Calculated properties

RPBE gives the AlHo₂Ni₂ (001) surface (space group Immm) an adsorption energy of atomic nitrogen at the GGA-RPBE level of -1.04 eV.

RPBE predicts that the C40 tantalum digermanide (112̄1) surface has an adsorption energy of atomic nitrogen at the GGA-RPBE level of -0.65 eV.

RPBE gives the AlSi₃Ti₂ (001) surface (space group Amm2) an adsorption energy of atomic nitrogen at the GGA-RPBE level of -0.41 eV.

RPBE gives the HfMn₂ (101̄0) surface (space group P6₃/mmc) an adsorption energy of atomic nitrogen at the GGA-RPBE level of -2.17 eV.

RPBE predicts that the GeHf₃N (130) surface (space group Cmcm) has an adsorption energy of atomic nitrogen at the GGA-RPBE level of -2.26 eV.

RPBE predicts that the (211) surface of Co2B (space group I4/mcm) (slab: large) has an adsorption energy of atomic nitrogen at the GGA-RPBE level of -0.17 eV, an adsorption energy of atomic oxygen at the GGA-RPBE level of -0.36 eV and a RPBE adsorption energy difference E_ads(N) − E_ads(O) of 0.193 eV.

RPBE predicts that the Au₇Ge₄La₃ (100) surface (space group C2/m) has an adsorption energy of atomic nitrogen at the GGA-RPBE level of -0.77 eV.

RPBE predicts that the N₃TaZr (100) surface (space group Pnma) has an adsorption energy of atomic nitrogen at the GGA-RPBE level of 1.59 eV.

RPBE predicts that the Ge₄SeTh₅ (010) surface (space group Immm) has an adsorption energy of atomic nitrogen at the GGA-RPBE level of -0.90 eV.

RPBE gives the (100) surface of Gd3AlC (space group Pm-3m) an adsorption energy of atomic nitrogen at the GGA-RPBE level of -1.83 eV.

RPBE gives the Ca₄Ga₃Ge (001) surface (space group Pmm2) an adsorption energy of atomic nitrogen at the GGA-RPBE level of -0.38 eV.

RPBE gives the InPtSr (101) surface (space group Pnma) an adsorption energy of atomic nitrogen at the GGA-RPBE level of 1.00 eV.

RPBE gives Er₃Sb₂Se (space group Immm) an adsorption energy of atomic nitrogen at the GGA-RPBE level of 0.41 eV.

RPBE gives the BHf₄N₂ (130) surface (space group Cmcm) an adsorption energy of atomic nitrogen at the GGA-RPBE level of -2.94 eV.

RPBE predicts that the P₂Sc₃Se (101̄2) surface (space group P3̄m1) has an adsorption energy of atomic nitrogen at the GGA-RPBE level of 0.29 eV.

RPBE gives the AlCo₂Nd₂ (001) surface (space group Immm) (remark: relaxed again to a b axis 8% longer than its try's) an adsorption energy of atomic nitrogen at the GGA-RPBE level of -1.40 eV.

RPBE gives the BCoNi (113) surface (space group Fmmm) an adsorption energy of atomic nitrogen at the GGA-RPBE level of -0.13 eV.

RPBE predicts that the Co₃Ga₂Mn₃ (001) surface (space group Pmmm) has an adsorption energy of atomic nitrogen at the GGA-RPBE level of -1.21 eV.

RPBE gives the (100) surface of Hf2Zr2O (space group P4/mmm) an adsorption energy of atomic nitrogen at the GGA-RPBE level of -3.40 eV.

RPBE gives the Cd₂RhY (010) surface (space group Cmcm) an adsorption energy of atomic nitrogen at the GGA-RPBE level of -0.38 eV.

RPBE gives the As₄Ga₂MgSi (102) surface (space group I4̄2m) an adsorption energy of atomic nitrogen at the GGA-RPBE level of 0.78 eV.

RPBE predicts that the Ga₃Zn (111) surface (space group Pm3̄m) (remark: relaxed again to a volume 11% larger than its try's) has an adsorption energy of atomic nitrogen at the GGA-RPBE level of 1.10 eV.

RPBE gives the GeS₃Sc₄ (100) surface (space group I4/mmm) an adsorption energy of atomic nitrogen at the GGA-RPBE level of 0.19 eV.

RPBE predicts that the Ag₃Ba₄In (001) surface (space group Pmm2) has an adsorption energy of atomic nitrogen at the GGA-RPBE level of 0.17 eV.

RPBE gives the (10-10) surface of LaAu3 (space group P63/mmc) an adsorption energy of atomic nitrogen at the GGA-RPBE level of 1.00 eV.

RPBE gives the antiperovskite InNPr₃ (100) surface (space group Pm3̄m) (slab: large) an adsorption energy of atomic nitrogen at the GGA-RPBE level of -1.83 eV.

RPBE gives the (0001) surface of Li2CuP (space group P63/mmc) an adsorption energy of atomic nitrogen at the GGA-RPBE level of 1.43 eV.